Calculations on a sheet of ZrSSe with LAK yield an E<sub>vac</sub> − E<sub>VBM</sub> of 6.18 eV.
With r²SCAN, we obtain for a sheet of titanium trifluoride (under an in-plane biaxial strain of +2%) an E<sub>vac</sub> − E<sub>VBM</sub> of 5.33 eV.